AlN(10-10):OH,H (one OH per top Al, one H per top N) + 8.6 HCl nm⁻², in-plane supercell area: 0.93 nm2 / r2SCAN+rVV10 (remark: a rebuilt layer, which a real surface needn't reach; from a provisional projection; the starting surface has a lower form) / mean ICOHP of the intact back bonds to N before the modification (surface Al bonded to 1 Cl of the added atoms) -5.44 eV / mean ICOHP of the intact back bonds to N after the modification (surface Al bonded to 1 Cl of the added atoms) -5.56 eV